First-principles data

HSE12 gives Cd replacing Sn (Cd_{Sn}) in Heusler SnCo2Mn (Cd doping level: 25%) a density of states within about 0.4 eV of the Fermi level of 0.234 states/eV per atom, a spin polarisation near the Fermi level of -23.44 %, a net spin moment of the cell of 31.99 μB and a largest spin moment on one atom of 4.295 μB.
r²SCAN+SOC gives a neutral N monovacancy (V_{N}) (next to 4 Hf and 2 Nb) in Nb2Hf2CN3 (P4/mmm, no. 123) (supercell of 32 atoms) a density of states within about 0.4 eV of the Fermi level of 0.373 states/eV per atom.
HSE06 hybrid DFT predicts that a neutral Ca vacancy in Ca2Pd9Sb4 (P-3m1) (45-atom cell, from the pure elements) (remark: doubtful: it includes the strain energy of another functional's geometry) has a formation energy of 2.54 eV.
OFR2 predicts that a neutral Zr-on-Mg antisite (Zr_{Mg}) (site 1 of 3) in Ir4ZrMg3 (P4/mmm, no. 123) (supercell of 32 atoms) has a density of states within about 0.4 eV of the Fermi level of 0.345 states/eV per atom.